Calculated properties

We ran r2SCAN+rVV10 with HSE06 band edges on a S-on-Hg antisite in ordered Hg0.5Cd0.5S (space group #33) and found that its unpaired electron count at charge +2 is 0.00, its unpaired electron count at charge +1 is 1, its unpaired electron count at charge 0 is 0.00 and its unpaired electron count at charge -2 is 0.00.